First-principles data

the H-transfer step from adsorbed CCHCHC to the Co(0001) surface, CCHCHC* → CCHCC* + H* was studied in optB88-vdW//rev-vdW-DF2 (remark: not checked against measurements), where its reaction energy with each species adsorbed separately equals 0.45 eV.

amorphous SiOCN with 11% H and one added Al atom (charge state +2, EF at midgap, averaged over the lowest-energy site of each cell) was studied in PBEsol on r2SCAN geometries (remark: not checked against measurements; the glass is a bond-switching model; charge or spin leaves the guest in some cells), where its E_sol vs. bulk Al equals 2.85 eV and its dissolution energy with respect to a free Al atom equals -0.96 eV.

Within r2SCAN+rVV10, the reaction N-H* + Ru(EtCp)(dmpd) → N-Ru(dmpd)* + EtCpH (Ru(EtCp)(dmpd) = (2,4-dimethylpentadienyl)(ethylcyclopentadienyl)ruthenium) at a full inhibitor layer of acetylacetone (enol) (bound by Hacac + NH2* → C5H7O2* + NH3; 3.4 per nm²), less one molecule per cell, on a-Si3N4 slab terminated by NH2 (4.3 nm⁻²) and NH (4.3 nm⁻²) (lateral cell area: 1.16 nm²) (remark: not checked against measurements; a spectator ligand has slipped on or left its metal; its edge-sharing tetrahedra may be unusually reactive; one patch of a glass that a learned potential made; the slab has a lower form) is found to have an apparent activation energy relative to the separated reactants of 2.64 eV, a transition-state energy difference between the inhibited and uninhibited surfaces (inhibited − uninhibited, each at its best site) of 1.54 eV and a ΔEr for forming the adsorbed products from the non-interacting reactants of 1.93 eV.

alpha-titanium tribromide was studied in RPBE//rev-vdW-DF2 (remark: not checked against measurements; has imaginary modes; open d shells are described poorly without a U), where its Gibbs energy of formation, harmonic approximation, 200 °C, Br2 pressure 1 bar, from solid Ti equals -0.884 eV atom⁻¹, its Gibbs energy of formation, harmonic approximation, 300 °C, Br2 pressure 1 bar, from solid Ti equals -0.827 eV atom⁻¹ and its Gibbs energy of formation, harmonic approximation, 400 °C, Br2 pressure 1 bar, from solid Ti equals -0.771 eV atom⁻¹.